| compound | space group | method | enthalpy of formation [eV/atom] |
|---|---|---|---|
| MnSc₂O₄ | Fd3̄m | DFT (PBE) | -2.89 |
| CsBeNbO₄ | P6₃ | DFT (r2SCAN) | -2.74 |